the reaction IrCp(CO)2* + H* → Ir(CO)2* + CpH* on Ir(211) precovered with 5.5 H per nm², 1.82 nm² cell / RPBE//rev-vdW-DF2 (remark: the clean surface's value is doubtful; the barrier may be too low, as DFT didn't follow the whole path; only an estimate, as no saddle converged; the clean surface's cell may differ in width) / E_TS(covered) − E_TS(clean), both relative to the gas phase 2.17 eV
breakup of surface-bound CC(O)O into adsorbed CO2 and a C adatom on the (10-15) face of ruthenium already carrying 14.8 oxygen atoms per square nanometer, 1.35 nm² cell / r²SCAN+rVV10//rev-vdW-DF2 (remark: the same calculation in rev-vdW-DF2 missed its lab check on clean surfaces' barriers; the layer rearranges into a higher form than its reference, and a lower one may exist; the search may have missed a lower arrangement of the layer; it binds differently on the clean surface) / E_TS(covered) − E_TS(clean), both relative to the gas phase 3.37 eV
elementary step MoBr4* + Si* ⟶ MoBr3* + SiBr* on Si-precovered Mo(110) at 10.7 Si per nm², 1.12 nm² cell / optB88-vdW//rev-vdW-DF2 (remark: the same calculation in rev-vdW-DF2 missed its lab check on clean surfaces' barriers; the clean surface was searched harder than the layer; the clean surface's value is doubtful) / E_TS(covered) − E_TS(clean), both relative to the gas phase 3.07 eV
reaction Al(CH3)3* → Al(CH3)2* + CH3* on Al-terminated RuAl(100) precovered with 3.1 (Cp) per nm², 1.61 nm² cell / r²SCAN+rVV10//rev-vdW-DF2 (remark: the same calculation in rev-vdW-DF2 missed its lab check on clean surfaces' barriers; the barrier may be far too high, as the path may not begin at the reactant's lowest pose; it binds differently on the clean surface; the clean surface's cell may differ in width) / E_TS(covered) − E_TS(clean), both relative to the gas phase 1.58 eV
reaction H2O2* → 2 OH* on Rh(111) precovered with 1.9 (MeCp) per nm², 1.57 nm² cell / optB88-vdW//rev-vdW-DF2 (remark: the same calculation in rev-vdW-DF2 missed its lab check on clean surfaces' barriers; the clean surface's value is doubtful; the clean surface's cell may differ in width) / E_TS(covered) − E_TS(clean), both relative to the gas phase -0.12 eV